Simulation summary

Q: What does DFT (r2SCAN) give for the (110) surface of Mg2NiRh5B2 (space group P4/mbm) (ending in 2 Ni over MgRh2)?
A: The work function is 4.30 eV.

Task: estimate the r2SCAN on a learned potential's paths result for Ca migration by the interstitial mechanism in CaScO(BO3) (space group Pnma) (charge: 2, path: the easiest).
Answer: migration barrier 0.54 eV

Task: estimate the hybrid DFT (HSE06) result for the (Mg_{Zr}–La_{Zr}) defect complex in m-ZrO2.
Answer: binding energy (positive if they attract) (Fermi level at mid-gap) -0.12 eV and binding energy (positive if they attract) (Fermi level at the conduction band's bottom) -0.12 eV

Task: estimate the hybrid DFT (HSE06) result for the (001) surface of marcasite LiO2 (space group Pnnm) (terminated by LiO2 over LiO2, from the bulk band edges).
Answer: ionization energy 5.96 eV